Simulation summary

a-Al2O3 functionalized with OH at 7.2 groups/nm², surface Al atom (bonded to 4 O, and to F of the adsorbate; 1.5 Å below the adsorbate-free surface's top heavy atom) beside reacted SF4 (split into F2OS (with O from the slab, with no bond to the surface), HF (with H from the slab, with no bond to the surface) and F (on Al)), surface coverage 0.90 nm⁻²
functional: PBEsol ΔSCF on r2SCAN+rVV10 geometries
remark: its lab check passed, but had no case like this; one small patch, and a learned potential made the glass; the surface is metastable, as it has a lower form; its calibration, in a metal, may not carry over; other products may be lower
Al 2p3/2 XPS binding energy referred to the vacuum level of the surface before adsorption and calibrated to a single measured peak: 79.55 eV